* rhombohedral KNdTe2(10-11) on trigonal BaMg2P2(10-11): r2SCAN+rVV10 with HSE06 band edges (remark: 4f levels left out) valence band discontinuity ΔEv (positive if higher in KNdTe2) -0.82 eV, conduction band discontinuity ΔEc (positive if higher in KNdTe2) -0.99 eV
* Mo3S4/InAs(001) Schottky contact: r²SCAN areal energy density of the interface 0.50 J/m2
* Pt2Te3/AlGaN2(0001) Schottky contact: r²SCAN areal energy density of the interface 1.99 J/m2
* 4H-SiC–Ca0.9Mg0.1O interface: dielectric-dependent PBE0 (remark: a learned potential made the glass) calculated gate dielectric bandgap 4.812 eV
* orthorhombic ScGe2(010)/orthorhombic MoO3(100) interface: r2SCAN+rVV10 (remark: this method failed a lab check: work of separation) ideal work of separation (W_sep) 2.31 J/m2
* cubic SrPd2(100)/tetragonal SnO(001) interface: r2SCAN+rVV10 (remark: this method failed a lab check: work of separation) ideal work of separation (W_sep) 1.49 J/m2
* MoNi4/AlGaAs2(001) Schottky contact: r²SCAN areal energy density of the interface 0.89 J/m2
* cubic TiPtGe(100) on orthorhombic Ba3P4(110): r2SCAN+rVV10 with HSE06 band edges valence band discontinuity ΔEv (positive if higher in TiPtGe) -0.29 eV, conduction band discontinuity ΔEc (positive if higher in TiPtGe) 0.15 eV
* I4/mmm Pt2Si(100) on Pm-3m RbCaF3(100): r2SCAN+rVV10 (remark: this method failed a lab check: work of separation) ideal work of separation (W_sep) 0.50 J/m2
* crystalline Cu3Ti on amorphous HfO2: r²SCAN (remark: a learned potential made the glass) vacuum WF of the gate electrode with the dielectric removed 3.955 eV, unrelaxed work of separation 2.716 J/m2
* TiNi on AlGaN2(10-10): r²SCAN areal energy density of the interface -0.42 J/m2
* KNbO3/LaAl0.25Sc0.75O3 on K0.5Na0.5TaO3(001): a dielectric-dependent hybrid+SOC valence band discontinuity ΔEv (positive if higher in KNbO3) -0.015 eV, calculated bandgap of KNbO3 2.956 eV, calculated bandgap of LaAl0.25Sc0.75O3 6.293 eV
* tetragonal MnIr(112)/tetragonal Si3Ge(112) [diamond structure (110)] interface: r2SCAN+rVV10 (remark: this method failed a lab check: work of separation) ideal work of separation (W_sep) 4.08 J/m2
* chalcopyrite MgGeAs2(110)/tetragonal AlGaAs2(112) [zincblende (110)] interface, lattice match 2: r2SCAN+rVV10 ideal work of adhesion 1.64 J/m2, distance between the closest film and substrate atoms 2.41 angstrom, interfacial dipole -0.25 eV
* LaB6/SiGe(110) Schottky contact: r2SCAN with HSE06 band edges (remark: this method failed its lab check) ΦBn 0.57 eV, ΦBp 0.46 eV
* crystalline Ta3ScN4/ZrO2 stack, with 4.5 interfacial O atoms per nm²: r²SCAN (remark: a learned potential made the glass) vacuum WF of the gate electrode with the dielectric removed 5.511 eV